{"compound": "antiperovskite Mn3NSn", "space_group": "Pm-3m, cubic", "method": "r2SCAN", "incompressibility [GPa]": 90}
{"compound": "Br2CCoO2", "space_group": "I-42d, tetragonal", "method": "r²SCAN+rVV10", "volume [Å³/atom]": 22.4}
{"compound": "Cl6FeW", "space_group": "R3, rhombohedral", "method": "r²SCAN+U+rVV10", "net magnetization [μB per atom]": 0.00}
{"compound": "NaSbSe2", "space_group": "P4122, tetragonal", "method": "r²SCAN+rVV10", "formation enthalpy [eV per atom]": -0.75}